First-principles data

Si-terminated (021) surface of C49-TiSi$_2$ containing one In-on-Ti point defect at a depth of 1.0 Å, cell axes a < c < b, In moves off the lattice site on relaxation
functional: rev-vdW-DF2
remark: the real surface would probably be partly covered by its own adatoms
height of In above the clean surface's top atoms: 0.63 Å
displacement of In from the lattice site: 1.70 Å
distance from In to the nearest Si: 2.65 Å
Bader charge of In: 0.42 e
largest displacement of a host atom: 0.23 Å